Computed values

a-SiO2 with 4.1 OH/nm², etch step (*O)3SiF + HF(g) → (*O)2SiF2 + *OH (HF breaking the Si-O back bond, with a neighbouring group of the surface as the proton's relay), four-coordinate silicon site, initial bond distances 1.58 Å to fluorine and 1.60, 1.61 and 1.63 Å to oxygen, 1.45 nm² cell | RPBE//r2SCAN+rVV10 (remark: not checked against measurements; one patch of a glass that a learned potential made; one site of one small amorphous model; the reference surface relaxed to a lower form; the surface is metastable, as it has a lower form) | ΔE_ads before reaction (negative if bound): -0.17 eV | ΔE_rxn (separated reactants → product): -1.37 eV
otherwise bromine-covered silicon (001)-(2×1) surface, reaction SiHCl3(g) → SiHCl2* + Cl* (dissociative adsorption) at the two atoms of one dimer (bare Si and bare Si), surface supercell of 2.36 nm² | RPBE//r2SCAN+rVV10 (remark: not checked against measurements) | adsorption energy of the reactant before it reacts (negative values mean binding): 0.37 eV | reaction energy ΔE, separated reactants → product: -0.61 eV
otherwise H-covered Si(110), reaction Ge2H6(g) → GeH3* + GeH3* (dissociative adsorption) at two bonded surface atoms (bare Ge and bare Ge), 1.25 nm² cell | HSE06-D3(BJ)//r2SCAN+rVV10 with a CCSD(T) cluster correction (remark: not checked against measurements) | adsorption energy of the reactant before it reacts (negative values mean binding): -0.49 eV
a-InGaZnO4 with 6.9 OH/nm², reaction O-GaEt2* + H2O → O-GaEt(OH)* + C2H6 (co-reactant's ligand exchange; following O-H* + GaEt3 → O-GaEt2* + C2H6; the grafted Ga is bonded to two O of the surface), surface supercell of 1.16 nm² | HSE06-D3(BJ)//r2SCAN+rVV10 (remark: not checked against measurements; one patch of a glass that a learned potential made; other bonds change too) | adsorption energy of the reactant before it reacts (negative values mean binding): -0.80 eV